Calculated properties

excess Mg atom in non-crystalline TiO2, charge +2, Fermi level at the gap centre, ⟨lowest-energy site⟩ averaged over the simulation cells
functional: r2SCAN meta-GGA
remark: not checked against measurements; a learned potential made the glass
solution energy referenced to bulk Mg: -5.63 eV
insertion energy relative to an isolated Mg atom: -7.34 eV

tetragonal CuAl2 (I4/mcm, No. 140), isolated 1.7 nm thick (100) slab, 17-layer slab, Al-terminated on both sides, outermost Al–Al interlayer spacing 1.09 Å before relaxation, transport along [001] at 300 K, projected onto atomic spheres
functional: r2SCAN meta-GGA
fraction of the ballistic conductance carried by layer 1 from the top (Al): 3.9 %
fraction of the ballistic conductance carried by layer 2 from the top (Al): 4.4 %
fraction of the ballistic conductance carried by layer 3 from the top (Cu): 10.1 %
fraction of the ballistic conductance carried by layer 4 from the top (Al): 3.4 %
fraction of the ballistic conductance carried by layer 5 from the top (Al): 4.2 %
fraction of the ballistic conductance carried by layer 6 from the top (Cu): 10.1 %

low quartz (SiO2), V_{Si}-V_{O} pair, charge -1, spin 1/2, about C1 symmetry, nucleus: Si with 4 O at 1.60 to 1.65 Å, 3.74 Å from the atom with the most spin
functional: HSE06 hybrid DFT
N↑ − N↓ in the atom's Voronoi cell: 0.008 electrons
PAW-sphere s spin population of the atom: -0.001 electrons
p-projected spin magnetization within the atom's PAW sphere: 0.001 electrons
d-orbital spin population in the atom's PAW sphere: 0.007 electrons

zinc-blende ZnS, Sb_{S}
functional: HSE06 hybrid DFT
remark: not checked against measurements
emission linewidth at 300 K for electron capture by the 0 charge state: 0.39 eV